| formula | case | functional | remark | result |
|---|---|---|---|---|
| hydroxylated m-ZrO2(-111) slab with 4.5 bridge-bonded OH per nm² of surface | C atom (in C7H12NZr; bonded to H, 2 C and Zr; one of 5 alike) of the adsorbed product of the step O-Zr(C5H5)(NMe2)2* → O-ZrH(C5H5)(NMe2)* + MeN=CH2 (earlier: ZrCp(NMe2)3 binds at O-H and loses NMe2 as HNMe2), surface coverage 0.75 nm⁻² | r2SCAN on r2SCAN+rVV10 geometries | the product may have lower forms | Bader charge on C in the ground state -0.21 e; QTAIM charge of C in the presence of the core hole, including the hole's charge -1.28 e; gain in QTAIM electron population of the adsorbate due to the core hole (exaggerates the charge transfer) 0.21; initial-state ΔBE(C 1s) range across like atoms (max − min) 0.15 eV |
| hydroxyl-terminated wurtzite ZnO(0001) with bridging OH at a surface density of 5.6 nm⁻² | C atom (bonded to O and Mo, and to O of the surface) of intact adsorbed Mo(CO)6, surface coverage 0.92 nm⁻² | r2SCAN on r2SCAN+rVV10 geometries | the slab has an unscreened polarization field; a bond of the surface opens; less sure, as electrons probably drifted into a level that the hole pulls down | QTAIM charge of C in the presence of the core hole, including the hole's charge 0.40 e; gain in QTAIM electron population of the adsorbate due to the core hole (exaggerates the charge transfer) 0.80 |
| OH-terminated amorphous HfO2 (6.7 OH nm⁻²) | C atom (in CH3Cl2Si; bonded to 3 H and Si) of reacted SiMeCl3 (split into CH3Cl2Si (on O) and Cl (on Hf)), surface coverage 0.84 nm⁻² | r2SCAN on r2SCAN+rVV10 geometries | one small patch, and a learned potential made the glass; other products may be lower | Bader charge on C in the ground state -0.80 e; QTAIM charge of C in the presence of the core hole, including the hole's charge -1.44 e; gain in QTAIM electron population of the adsorbate due to the core hole (exaggerates the charge transfer) 0.12 |
| pristine (0001) facet of β-phase Si3N4 | C atom (in C2H5; bonded to 3 H and C; one of 2 alike) of reacted GaEt3 (split into C2H5Ga (on N) and 2 × C2H5 (on Si)), surface coverage 0.67 nm⁻² | r2SCAN on r2SCAN+rVV10 geometries | the surface is metastable, as it has a lower form; other products may be lower | Bader charge on C in the ground state 0.03 e; QTAIM charge of C in the presence of the core hole, including the hole's charge -1.08 e; gain in QTAIM electron population of the adsorbate due to the core hole (exaggerates the charge transfer) 0.18 |
| bare Ta(110) | C atom (in C5O5W; bonded to O and W, and to 3 Ta of the surface; one of 3 alike) of reacted W(CO)6 (split into C5O5W (on Ta) and CO (on Ta)), coverage 0.81 per nm² | r2SCAN on r2SCAN+rVV10 geometries | other products may be lower | Bader charge on C in the ground state -0.48 e; QTAIM charge of C in the presence of the core hole, including the hole's charge -0.85 e; gain in QTAIM electron population of the adsorbate due to the core hole (exaggerates the charge transfer) 0.98; initial-state ΔBE(C 1s) range across like atoms (max − min) 0.11 eV |
| bare Ru(0001) | C atom (bonded to 3 H and Al) of intact adsorbed AlMeCl2, coverage 0.99 per nm² | r2SCAN on r2SCAN+rVV10 geometries | at best metastable, as a reacted form is lower | Bader charge on C in the ground state -0.69 e; QTAIM charge of C in the presence of the core hole, including the hole's charge -1.36 e; gain in QTAIM electron population of the adsorbate due to the core hole (exaggerates the charge transfer) 0.52 |
| pristine GaN(10-10) | C atom (bonded to 3 H and C) of intact adsorbed EtSH, surface coverage 1.01 nm⁻² | r2SCAN on r2SCAN+rVV10 geometries | at best metastable, as a reacted form is lower | Bader charge on C in the ground state 0.05 e; QTAIM charge of C in the presence of the core hole, including the hole's charge -1.11 e; gain in QTAIM electron population of the adsorbate due to the core hole (exaggerates the charge transfer) 0.14 |
| bare Si(111), with adatoms and rest atoms (2×2) | C atom (bonded to H and 2 C) of intact adsorbed acetylacetone (enol), coverage 0.65 per nm² | r2SCAN on r2SCAN+rVV10 geometries | the real surface's full reconstruction is left out; at best metastable, as a reacted form is lower | Bader charge on C in the ground state 0.06 e; QTAIM charge of C in the presence of the core hole, including the hole's charge -1.24 e; gain in QTAIM electron population of the adsorbate due to the core hole (exaggerates the charge transfer) 0.31 |
| clean NiSi(010) slab (Miller indices referred to the Pnma cell with b shortest) | C atom (bonded to 3 H and C; one of 4 alike) of intact adsorbed Si(OEt)4, surface coverage 0.44 nm⁻² | r2SCAN on r2SCAN+rVV10 geometries | the thin slab distorts; the surface is metastable, as it has a lower form | Bader charge on C in the ground state 0.05 e; QTAIM charge of C in the presence of the core hole, including the hole's charge -1.12 e; gain in QTAIM electron population of the adsorbate due to the core hole (exaggerates the charge transfer) 0.27; initial-state ΔBE(C 1s) range across like atoms (max − min) 0.51 eV |
| bare TiN(100) | C atom (in C6H14N; bonded to 3 H and C; one of 4 alike) of the adsorbed product of the step SiH3* → SiH2* + H* (earlier: SiH3(NiPr2) dissociates at its bond to NiPr2), coverage 0.86 per nm² | r2SCAN on r2SCAN+rVV10 geometries | the product may have lower forms | Bader charge on C in the ground state 0.02 e; initial-state ΔBE(C 1s) range across like atoms (max − min) 0.30 eV |
| bare Ge(100) in the p(2×2) buckled-dimer reconstruction | C atom (bonded to 3 F and C) of intact adsorbed CF3COOH, surface coverage 0.78 nm⁻² | r2SCAN on r2SCAN+rVV10 geometries | less sure, as electrons probably drifted into a level that the hole pulls down | QTAIM charge of C in the presence of the core hole, including the hole's charge 0.86 e; gain in QTAIM electron population of the adsorbate due to the core hole (exaggerates the charge transfer) 0.35 |
| bare InP(110) | C atom (bonded to 3 F and C; one of 2 alike) of intact adsorbed hexafluoroacetylacetone (enol), coverage 0.68 per nm² | r2SCAN on r2SCAN+rVV10 geometries | - | Bader charge on C in the ground state 1.82 e; initial-state ΔBE(C 1s) range across like atoms (max − min) 0.22 eV |
| bare Mo(110) | C atom (bonded to 2 H and 2 C) of intact adsorbed Si(nPr)(OMe)3, coverage 0.65 per nm² | r2SCAN on r2SCAN+rVV10 geometries | at best metastable, as a reacted form is lower; the hole is probably overscreened in this small cell; a charge-transfer final state, so the main line may lie higher | QTAIM charge of C in the presence of the core hole, including the hole's charge -1.07 e; gain in QTAIM electron population of the adsorbate due to the core hole (exaggerates the charge transfer) 0.52 |
| (111) surface of platinum with 25% of its fcc hollows occupied by oxygen in a 2×2 superstructure | C atom (in C8H10O2Ru; bonded to 2 H, C and Ru; one of 2 alike) of the adsorbed product of the step Ru(dmbd)(CO)3 → Ru(dmbd)(CO)2* + CO* (dmbd = 2,3-dimethylbutadiene), surface coverage 0.94 nm⁻² | r2SCAN on r2SCAN+rVV10 geometries | the program warned about the relaxation's electronic state; the product may have lower forms | Bader charge on C in the ground state -0.07 e; QTAIM charge of C in the presence of the core hole, including the hole's charge -1.16 e; gain in QTAIM electron population of the adsorbate due to the core hole (exaggerates the charge transfer) 0.83; initial-state ΔBE(C 1s) range across like atoms (max − min) 0.06 eV |
| bare (110)-oriented surface of rutile-structured SnO2 | C atom (in C3H9Si; bonded to 3 H and Si; C-Si 1.85 Å; one of 2 alike) of reacted SiMe3Cl (split into C3H9Si (on O) and Cl (on Sn)), surface coverage 0.78 nm⁻² | r2SCAN on r2SCAN+rVV10 geometries | other products may be lower | Bader charge on C in the ground state -0.83 e; QTAIM charge of C in the presence of the core hole, including the hole's charge -1.45 e; gain in QTAIM electron population of the adsorbate due to the core hole (exaggerates the charge transfer) 0.13 |
| clean α-Al2O3(0001) | C atom (bonded to O and Co; C-O 1.17 Å, C-Co 1.74 Å; one of 2 alike) of intact adsorbed dicobalt hexacarbonyl tert-butylacetylene, surface coverage 0.73 nm⁻² | r2SCAN on r2SCAN+rVV10 geometries | a bond of the surface opens; less sure, as electrons probably drifted into a level that the hole pulls down | QTAIM charge of C in the presence of the core hole, including the hole's charge 0.32 e; gain in QTAIM electron population of the adsorbate due to the core hole (exaggerates the charge transfer) 0.27 |
| clean (11-20) surface of the 4H polytype of SiC | C atom (bonded to 3 H and N; the lower in binding energy of 2 such) of intact adsorbed SiMe3(NMe2), surface coverage 0.93 nm⁻² | r2SCAN on r2SCAN+rVV10 geometries | at best metastable, as a reacted form is lower | Bader charge on C in the ground state 0.25 e; QTAIM charge of C in the presence of the core hole, including the hole's charge -0.83 e; gain in QTAIM electron population of the adsorbate due to the core hole (exaggerates the charge transfer) 0.19 |
| bare RuAl(110) | C atom (bonded to H, 2 C and Ru; C-C 1.50 to 1.51 Å, C-Ru 2.14 Å) of intact adsorbed RuCp2, coverage 1.00 per nm² | r2SCAN on r2SCAN+rVV10 geometries | partly dissociated, with a bond stretched by over 18%; at best metastable, as a reacted form is lower | Bader charge on C in the ground state -0.21 e; QTAIM charge of C in the presence of the core hole, including the hole's charge -1.08 e; gain in QTAIM electron population of the adsorbate due to the core hole (exaggerates the charge transfer) 0.89 |
| α-cristobalite SiO2 (101) with silanol number α_OH = 4.9 nm⁻² (single silanols) | C atom (in a molecule with no bond to the surface; bonded to 3 H and C; one of 2 alike) of intact adsorbed HNEt2, surface coverage 0.61 nm⁻² | r2SCAN on r2SCAN+rVV10 geometries | at best metastable, as a reacted form is lower | Bader charge on C in the ground state 0.03 e; QTAIM charge of C in the presence of the core hole, including the hole's charge -1.09 e; gain in QTAIM electron population of the adsorbate due to the core hole (exaggerates the charge transfer) 0.05 |
| bare Cu(100) | C atom (in C6H18N3Ti; bonded to 3 H and N; one of 6 alike) of the adsorbed product of the step Ti(NMe2)4 → Ti(NMe2)3* + NMe2*, coverage 0.99 per nm² | r2SCAN on r2SCAN+rVV10 geometries | the product may have lower forms | Bader charge on C in the ground state 0.42 e; initial-state ΔBE(C 1s) range across like atoms (max − min) 0.23 eV |
| bare β-Ga2O3(010) | C atom (bonded to 3 H and C; one of 2 alike) of intact adsorbed iPrOH, coverage 0.73 per nm² | r2SCAN on r2SCAN+rVV10 geometries | the surface is metastable, as it has a lower form | Bader charge on C in the ground state -0.04 e; QTAIM charge of C in the presence of the core hole, including the hole's charge -1.13 e; gain in QTAIM electron population of the adsorbate due to the core hole (exaggerates the charge transfer) 0.10; initial-state ΔBE(C 1s) range across like atoms (max − min) 0.13 eV |
| Al(111) (clean surface) | C atom (bonded to 3 H and Si; one of 2 alike) of intact adsorbed SiMe2(NMe2)2, surface coverage 0.91 nm⁻² | r2SCAN on r2SCAN+rVV10 geometries | - | Bader charge on C in the ground state -0.77 e |
| bare W(110) | C atom (bonded to H and 2 C, and to 3 W of the surface) of intact adsorbed (benzene)(1,3-cyclohexadiene)ruthenium, coverage 0.88 per nm² | r2SCAN on r2SCAN+rVV10 geometries | partly dissociated, with a bond stretched by over 18% | Bader charge on C in the ground state -0.39 e; QTAIM charge of C in the presence of the core hole, including the hole's charge -1.18 e; gain in QTAIM electron population of the adsorbate due to the core hole (exaggerates the charge transfer) 0.84 |
| structurally distorted (100)-oriented cubic TaN with a bare surface | C atom (bonded to O and 2 C, and to Ta of the surface) of intact adsorbed acetone, surface coverage 0.65 nm⁻² | r2SCAN on r2SCAN+rVV10 geometries | the thin slab distorts; the surface is metastable, as it has a lower form | Bader charge on C in the ground state 0.12 e; QTAIM charge of C in the presence of the core hole, including the hole's charge -0.63 e; gain in QTAIM electron population of the adsorbate due to the core hole (exaggerates the charge transfer) 0.58 |
| pristine Cu2O(111) | C atom (in C2F3O2; bonded to 3 F and C) of reacted CF3COOH (split into C2F3O2 (on Cu) and H (on O)), surface coverage 0.81 nm⁻² | r2SCAN on r2SCAN+rVV10 geometries | another termination may be more stable; the surface is metastable, as it has a lower form; includes a rearrangement of the slab; other products may be lower; less sure, as electrons probably drifted into a level that the hole pulls down | QTAIM charge of C in the presence of the core hole, including the hole's charge 0.94 e; gain in QTAIM electron population of the adsorbate due to the core hole (exaggerates the charge transfer) 0.20 |
| pristine AlN(10-10) | C atom (bonded to H and 2 C, and to N of the surface) of intact adsorbed Ru(EtCp)2, surface coverage 0.59 nm⁻² | r2SCAN on r2SCAN+rVV10 geometries | partly dissociated, with a bond stretched by over 18% | Bader charge on C in the ground state 0.36 e; QTAIM charge of C in the presence of the core hole, including the hole's charge -0.72 e; gain in QTAIM electron population of the adsorbate due to the core hole (exaggerates the charge transfer) 0.66 |
| OH-terminated amorphous Ta2O5 (4.7 OH nm⁻²) | C atom (in C8H19N2Ta; bonded to 2 H, N and C; C-N 1.47 Å, C-C 1.52 Å) of the adsorbed product of the step O-H* + O-Ta(NtBu)(NEt2)2* → (O)2Ta(NtBu)(NEt2)* + HNEt2 (earlier: Ta(NtBu)(NEt2)3 binds at O-H and loses NEt2 as HNEt2), surface coverage 0.79 nm⁻² | r2SCAN on r2SCAN+rVV10 geometries | one small patch, and a learned potential made the glass; the surface is metastable, as it has a lower form; the product may have lower forms | Bader charge on C in the ground state 0.42 e; QTAIM charge of C in the presence of the core hole, including the hole's charge -0.75 e; gain in QTAIM electron population of the adsorbate due to the core hole (exaggerates the charge transfer) 0.13 |
| hydroxylated anatase TiO2(001), with 4.7 terminal OH per nm² | C atom (in C8H24N4Ta; bonded to 3 H and N; one of 8 alike) of the adsorbed product of the step O-H* + Ta(NMe2)5 → O-Ta(NMe2)4* + HNMe2, coverage 0.78 per nm² | r2SCAN on r2SCAN+rVV10 geometries | the real surface's full reconstruction is left out; the product may have lower forms | Bader charge on C in the ground state 0.35 e; QTAIM charge of C in the presence of the core hole, including the hole's charge -0.75 e; gain in QTAIM electron population of the adsorbate due to the core hole (exaggerates the charge transfer) 0.14; initial-state ΔBE(C 1s) range across like atoms (max − min) 0.51 eV |
| pristine MgO(100) | C atom (in a molecule with no bond to the surface; bonded to 3 C and Ru; one of 2 alike) of intact adsorbed Ru(EtCp)2, surface coverage 0.71 nm⁻² | r2SCAN on r2SCAN+rVV10 geometries | - | Bader charge on C in the ground state -0.17 e; QTAIM charge of C in the presence of the core hole, including the hole's charge -1.21 e; gain in QTAIM electron population of the adsorbate due to the core hole (exaggerates the charge transfer) 0.07 |
| GaAs(100)-(2×2), ending in As dimers with one H each | C atom (in C5H16NSi, which has no bond to the surface; bonded to 3 H and Si; C-Si 1.86 Å) of reacted SiMe3(NMe2) (turned into C5H16NSi (with H from the slab, with no bond to the surface)), surface coverage 0.78 nm⁻² | r2SCAN on r2SCAN+rVV10 geometries | other products may be lower | Bader charge on C in the ground state -0.69 e; QTAIM charge of C in the presence of the core hole, including the hole's charge -1.40 e; gain in QTAIM electron population of the adsorbate due to the core hole (exaggerates the charge transfer) 0.13 |
| Si0.5Ge0.5(100) with every Si–Ge dimer saturated by OH (on Si) and H (on Ge), adjacent dimers in a row oppositely oriented | C atom (in C11H24N3Zr; bonded to 3 H and N; one of 6 alike) of reacted ZrCp(NMe2)3 (turned into C11H24N3Zr (with H from the slab, on O)), surface coverage 0.82 nm⁻² | r2SCAN on r2SCAN+rVV10 geometries | one random arrangement of the alloy; other products may be lower | Bader charge on C in the ground state 0.38 e; QTAIM charge of C in the presence of the core hole, including the hole's charge -0.72 e; gain in QTAIM electron population of the adsorbate due to the core hole (exaggerates the charge transfer) 0.12; initial-state ΔBE(C 1s) range across like atoms (max − min) 0.69 eV |
| fluorinated bixbyite In2O3(111) at a bridging F coverage of 3.4 nm⁻² | C atom (in C3H9Si; bonded to 3 H and Si; one of 3 alike) of reacted SiMe3Cl (split into C3H9FSi (with F from the slab, with no bond to the surface) and Cl (on In)), surface coverage 0.56 nm⁻² | r2SCAN on r2SCAN+rVV10 geometries | other products may be lower | Bader charge on C in the ground state -0.81 e; QTAIM charge of C in the presence of the core hole, including the hole's charge -1.44 e; gain in QTAIM electron population of the adsorbate due to the core hole (exaggerates the charge transfer) 0.10; initial-state ΔBE(C 1s) range across like atoms (max − min) 0.06 eV |